Compound  Space group  System  Method  Share of Li s at the top of a free layer's filled states [%]  Share of Be s at the bottom of a free layer's empty states [%]  Share of Be p at the bottom of a free layer's empty states [%]  Share of F s at the bottom of a free layer's empty states [%]  Share of F p at the bottom of a free layer's empty states [%]  Share of K s at the bottom of a free layer's empty states [%]
K3Li2Be6F17  R3  orbitals: Be F K Li  r2SCAN+rVV10  0.0  5  3  17  2  58